Computed values

With RPBE at r²SCAN's lattice, we obtain for a B–O defect pair (B_Si–O_i) in silicon (charge -1, C1 but nearly Cs symmetry) an average O–Si bond length (2 bonds of the defect O, 64-site supercell, single k-point) of 1.636 angstrom and an average B–Si bond length (4 bonds of the defect B, 64-site supercell, single k-point) of 2.065 angstrom.